Simulation summary

Calculations on Si3Sb4 (space group Fd-3m) with DFT-PBEsol yield a formation energy of 0.34 eV per atom.
With DFT-PBE, we obtain for In₃P₂As (space group Imm2) a softest optical mode frequency at q = 0 (negative if unstable) of 56.13 cm-1.
With PW91, we obtain for rubidium hydroxide (space group Cmcm) (+1% biaxial strain in the (001) plane) a computed smallest direct gap of 2.941 eV.
With PET-OMAD-S (machine-learned potential), we obtain for LiTl₂InF₆ (space group Fm3̄m) (-1% uniaxial strain along [001]) an energy relative to the unstrained structure of 0.139 meV per atom and a uniaxial tensile stress (negative in compression) of -0.316 GPa.
With DFT (LDA), we obtain for MgZnSSe (space group P3m1) an electron effective mass m* of 0.17 m_0.
With DFT-PBE, we obtain for ZrMnSn2 (space group Pmm2) (spins ferromagnetic) a magnetic moment of 0.69 μ_B/atom.
With DFT (LDA), we obtain for ordered Mg₀.₆Cd₀.₄O (space group Immm) (+1% biaxial strain in the (001) plane) an electron effective mass m* of 0.24 m_0.
Calculations on LaLuO3 (space group P3m1) with DFT-r2SCAN yield an electron effective mass m* of 1.15 m_0.